{"formula": "Nd₂Ni₂In", "sg": "P4/mbm", "case": "(110) slab, Nd termination above 2 In", "xc": "r²SCAN", "WF [eV]": 3.18}